DFT results

Compound; Symmetry; System; Theory; Density of electronic states g(E) within roughly 0.2 eV on either side of the Fermi level [states/eV per atom]
lithium osmate; R-3c; -; PBEsol; 0.534
Pt2GeSi(100) surface; Pmma; 7.4 Å film; optB88-vdW; 0.270